{"compound": "α-aluminum(III) oxide", "space_group": "R3̄c", "system": "arsenic at an interstitial site, lowest-energy structure on the migration pathway", "method": "PBEsol", "remark": "not checked against measurements", "relaxation volume (charge -1, Fermi level at the valence band top) [Å³]": 26.8, "relaxation volume (charge -1, Fermi level at the conduction band bottom) [Å³]": 18.6}